Computed values

When Zr₄O₇Se (Pmm2) is calculated with MACE-MPA-0 (machine-learned potential), the formation energy is -3.11 eV per atom.
When spinel Y₂CdSe₄ is calculated with PBEsol, the formation energy is -1.50 eV per atom.
When Ti₂MoRu (P2/m) is calculated with PBEsol, the formation energy is -0.27 eV per atom.
We ran PET-OMAD-S (machine-learned potential) on Ag₃Bi (P6̄m2) and found that its formation energy is 0.18 eV per atom.
When ordered Ga₁.₅Al₀.₅O₃ (Cm) is calculated with MACE-MPA-0+D3(BJ) (machine-learned potential), the formation energy is -2.38 eV per atom.
We ran PBE+D3(BJ) on PbSnBi2 (R3m) and found that its formation energy is 0.25 eV per atom.
We ran PBE on InSn (P6₃/mmc) and found that its formation energy is 0.11 eV per atom.
We ran SevenNet-l3i5 (machine-learned potential) on an atomically thin sheet of NbWTe₄ and found that its formation energy is -0.27 eV per atom.